Calculated properties

Pca2_1 Hf0.5Zr0.5O2 (011) slab in vacuum (6 cation layers), polar c axis, alternating Hf/Zr planes, 1 × (F⁻ added to the positive face, O → F on the negative face) per 37 Å² surface cell by r2SCAN+rVV10 (remark: not checked against measurements) => avg. F bond length (F CN = 2, negative polar face) 2.20 Å, average partial charge (Bader) of F with cation coordination number 2 at the negative polar surface -0.78 e, avg. O bond length (O CN = 2, negative polar face) 2.02 Å, average partial charge (Bader) of O with cation coordination number 2 at the negative polar surface -1.27 e, avg. O bond length (O CN = 3, negative polar face) 2.12 Å, average partial charge (Bader) of O with cation coordination number 3 at the negative polar surface -1.31 e